| Crystal | Functional | Remark | Jump rate per path over the step edge to the lower terrace at 25 °C [s⁻¹] | Jump rate per path over the step edge to the lower terrace at 100 °C [s⁻¹] | Jump rate per path over the step edge to the lower terrace at 250 °C [s⁻¹] | Jump rate per path over the step edge to the lower terrace at 400 °C [s⁻¹] |
|---|---|---|---|---|---|---|
| a single Cr adatom at a B step (with a triangular microfacet) of Pt(111) | transition-state theory on RPBE with PBEsol's prefactor | the same calculation in r2SCAN+rVV10 missed its lab check on barriers; the saddle is unconfirmed | 91000 | 2.9e+06 | 1.4e+08 | 1.3e+09 |
| a single Mo adatom at a B step (with a triangular microfacet) of Pd(111) | transition-state theory on RPBE with PBEsol's prefactor | the same calculation in r2SCAN+rVV10 missed its lab check on barriers; the adatom is metastable, as it's lower once it enters or rearranges the surface; functionals disagree on its spin; the slab's magnetism may be an artefact | 0.014 | 12 | 27000 | 1.9e+06 |
| a single Fe adatom at a B step (with a triangular microfacet) of Hf(0001) | transition-state theory on r2SCAN+rVV10 with PBEsol's prefactor | this method missed its lab check on barriers; the adatom is metastable, as it's lower once it enters or rearranges the surface; functionals disagree on its spin; the slab's magnetism may be an artefact | 2.4e-07 | 0.0017 | 43 | 12000 |